crystal  symmetry  system  method  remark  result
PbGeGa2F10  C2, #5  -  HSE06  -  computed band gap 5.3 eV
VMnIr2  P4/mmm, #123  -  MACE-MPA-0 (machine-learned potential)  -  shear modulus (Hill average) 156.4 GPa; Young's modulus (Hill average) 384.9 GPa; elastic constant C11 370.6 GPa; elastic constant C12 149.3 GPa; elastic constant C13 165.0 GPa; elastic constant C33 456.9 GPa
Cd2Gd  Fd-3m  -  SevenNet-0 (machine-learned potential)  -  volume 25 Å³/atom
Sr4CoNi3Ga8  Cm, #8  -  r²SCAN  -  mean distance from the Sr site to its first shell of neighbours 3.399 Å
PbSiGe2  Pmm2, #25  -  r²SCAN  -  elastic Debye temperature 270.3 K
V3CrC4  P4/mmm, #123  -  LDA  -  density of states within about 0.2 eV of the Fermi level 0.643 states/eV per atom
InGaAlN3  I212121, #24  -  PBEsol  doubtful: a label or description may not fit the structure that was computed  energy of formation -0.7 eV/atom
MgV2ZrO6  R3, #146  AFM, alternating (0001) planes  PBEsol  -  volume 10 Å³/atom